First-principles data

We ran r²SCAN on KTaSb2O6 (Pa-3) and found that its magnetization M is 0.00 μ_B/atom. We ran r²SCAN on KBa3Ta4O12 (Im-3m) and found that its lowest of the three principal plasma energies is 4.34 eV, its second-largest principal plasma energy ħω_p as a fraction of the largest is 1, its solar absorptance of a flat surface is 40 %, its daylight transmittance at a film thickness of 10 nm is 96 %, its −ε′/ε″ (633 nm) is 2.72 and its power reflection coefficient at 633 nm is 70 %. When Ti3VB4CO (R3m) is calculated with r²SCAN, the mass per unit volume is 4.98 g cm⁻³, the energy above the lowest-energy combination of other phases is 74 meV per atom, the crystal binding energy relative to isolated atoms is 6.70 eV per atom and the DOS at EF is 0.29 per eV per atom. We ran r2SCAN+rVV10 on the (012) Cs2CdGeTe4 surface (Fddd) and found that its specific surface energy is 0.18 J m⁻². We ran r2SCAN+rVV10 on Ge5As4P25 (P-1) and found that its heat of formation is 0.00 eV per atom. When orthorhombic MgGeN2 (Pna21) is calculated with r²SCAN, the bulk modulus B0 is 162 GPa. When Be6SnTe8 (P-42m) (temperature: 300) is calculated with r2SCAN+rVV10, the r2SCAN BTE lattice thermal conductivity along c at 300 K is 6.63 W/(m·K). When ZnGaPS (Pmm2) is calculated with HSE06 with spin-orbit coupling where it matters, at 300 K, the m*_DOS,e (HSE06) is 0.25 mₑ. We ran HSE on Cs3TaTe4 (Pnma) and found that its computed Eg is 2.38 eV. We ran HSE on ZrNb2WO4(AsO4)4 (I4) and found that its valence band complexity factor Nv*K* from HSE06 is 3.3, its HSE06 hole effective mass along the lightest direction is 2.96 mₑ, its maximum effective mass of holes over all directions with the HSE06 hybrid functional is 6.23 mₑ, its HSE06 minimum direct VB1–VB2 splitting near the VBM is 0.01 eV, its assured hole complexity factor calculated with the HSE06 hybrid functional is 2.3 and its assured DOS mass md* for holes from HSE06 is 6.16 mₑ. When LaGaGeO5 (Pbam) is calculated with r²SCAN, the heat of formation is -2.57 eV per atom. When ZnBe3Te4 (I-42m) (temperature: 300) is calculated with Boltzmann equation in PET-MAD, on a structure that the potential relaxed and DFT didn't, the mean LTC at 300 K (phonon Boltzmann equation, machine-learned force field) is 22.93 W/(m·K), the MLIP-BTE lattice thermal conductivity κL in the best-conducting direction at 300 K is 23.92 W/(m·K), the smallest eigenvalue of κ_lat (ML potential, phonon BTE, T = 300 K) is 20.94 W/(m·K), the lattice thermal conductivity anisotropy ratio κ_max/κ_min at 300 K (BTE, machine-learned potential) is 1.14, the κL,avg (300 K, isotopically pure, BTE, MLIP) is 25.19 W/(m·K) and the mean relative phonon linewidth at 300 K (BTE, machine-learning potential) is 0.49 %. We ran r²SCAN on the (101) ScHf2ZrOs4 surface (I4/mmm) and found that its specific surface energy is 2.78 J m⁻². We ran PBEsol, for the best-conducting or the mean polarisation on BSb3N (P321) (wavelength: 633, thickness: 10) and found that its ħω_p of the lowest plasmon (most conductive polarisation or polarisation average) is 4.56 eV. When rutile RhO2 is calculated with GGA-PBEsol, the bulk modulus B0 is 268 GPa. We ran r2SCAN+U on the (001) Sr6PbFe4O10Br4Cl2 surface (P-4m2) and found that its specific surface energy is 0.06 J m⁻².